[HSE06] monoclinic ordered MgSnAs1.5P0.5 (C2), (100) surface plane, terminated by half a plane of As, with MgSn beneath, from the bulk band edges: electron affinity = 4.11 eV
[r2SCAN] trigonal BaAlSiH (P3m1), (10-10) surface plane, Ba-terminated, with Si beneath, from the bulk band edges: electron affinity = 1.06 eV
[r2SCAN+rVV10] CdZnSn2As4 (I-4), (001) surface, ending in half a plane of As over ZnSn, from the bulk band edges: electron affinity = 4.95 eV
[HSE06] tetragonal Y2VO4(PO4) (I-4m2), (310) surface plane, O-terminated, with O, YVO (out of YVO2) and O beneath, from the bulk band edges: electron affinity = 4.12 eV
[HSE06] tetragonal Ti2Fe2RhIrAl2 (P-4m2), (100) surface plane, TiFeRhAl-terminated, with TiFeIrAl beneath, from the bulk band edges: electron affinity = 3.31 eV
[HSE06] orthorhombic BiCuPdS3 (P2_12_12_1), (010) surface plane, BiCuPdS3-terminated, with BiCuPdS3, pattern: 2 of 2 that end so beneath, from the bulk band edges: electron affinity = 4.46 eV
[r2SCAN] delafossite LaCuO2, (02-21) surface plane, terminated by half a plane of La, with O beneath, from the bulk band edges: electron affinity = 0.72 eV
[HSE06] tetragonal ordered ZnTe0.5Se0.5 (P-4m2), (001) surface plane, terminated by half a plane of Zn, with Te beneath, from the bulk band edges: electron affinity = 3.49 eV
[r2SCAN] CoZr2S4 (Cm), (40-1) surface, ending in CoS2 over Co, from the bulk band edges: electron affinity = 4.03 eV
[HSE06] tetragonal La3Ta2N5S2 (I4/mmm), (001) surface plane, S-terminated, with La beneath, from the bulk band edges: electron affinity = 4.58 eV
[r2SCAN] trigonal CaZn2As2 (P-3m1), (10-12) surface plane, terminated by half a plane of Ca, with Zn beneath, from the bulk band edges: electron affinity = 2.53 eV
[HSE06] tetragonal Al4CON2 (I-42m), (110) surface plane, Al2CO-terminated, with Al2N2 beneath, from the bulk band edges: electron affinity = 3.34 eV
[r2SCAN] rhombohedral ordered Ga0.5Al1.5O3 (R-3), (10-14) surface plane, terminated by 4 O, with GaAl3 beneath, from the bulk band edges: electron affinity = 1.44 eV
[HSE06] In3AlSb4 (I-42m), (101) surface, ending in half a plane of In over Sb, from the bulk band edges: electron affinity = 3.92 eV
[r2SCAN+rVV10] BiIn2S4 (P4/nnc), (110) surface, ending in half a plane of Bi over S, from the bulk band edges: electron affinity = 3.25 eV
[r2SCAN+rVV10] InP, (100) surface plane, terminated by half a plane of In, with P beneath, from the bulk band edges: electron affinity = 3.88 eV [measured: electron affinity = 4.3 eV ((100) face, cleaned and annealed surface, UV photoemission)]